Computed values

cubic BaSnO3, Ba vacancy diffusion, ion charge: 2, path: the easiest | HSE06 on a learned potential's paths | migration barrier 4.50 eV
monoclinic HfO2, O vacancy diffusion, q=+2 | RPA+ on HSE06's orbitals (remark: not checked against measurements) | migration barrier (one hop, over the third shortest distance, 2.65 Å) 0.93 eV
monoclinic ZrO2, migration of the Ga interstitial, q=+3 | CCSD(T) embedded in RPA+ (remark: this method missed its lab check) | migration barrier (within the (1 0 0) plane) 2.45 eV
fluorite-type CaF2, migration of the Co interstitial, q=+1, unpaired electrons: 2 | HSE06 hybrid DFT (remark: r2SCAN's value in the smaller cell, where this and the later corrections are taken, differs from the larger cell's by 0.27 eV; this method missed its lab check) | migration barrier (in all three dimensions) 1.82 eV
diamond-cubic Si, migration of the Sn interstitial, q=0 | CCSD(T) embedded in RPA+ (remark: In r2SCAN a form with the displaced host atom further from the guest, or the host further rearranged, lies up to 0.1 eV below the lowest compact form) | migration barrier (in all three dimensions) 0.60 eV
zinc-blende GaP, migration of the Mn interstitial, q=0, unpaired electrons: 3 | r2SCAN meta-GGA | migration barrier (in all three dimensions) 0.60 eV
La2O3, Li migration by the interstitial mechanism, hexagonal, charge +1 | r2SCAN meta-GGA (remark: The lowest form's or the saddle's largest moves, in the smaller cell and then in HSE06, add up to over 0.8 Å, so HSE06's value is less sure; this method missed its lab check) | migration barrier (within the (0 0 1) plane) 0.35 eV
bulk 2H-WS2, vacancy-mediated N diffusion on the S sublattice, q=+1 | r2SCAN meta-GGA | migration barrier (within the (0 0 1) plane) 3.52 eV | top of the highest hop in which the guest moves 3.52 eV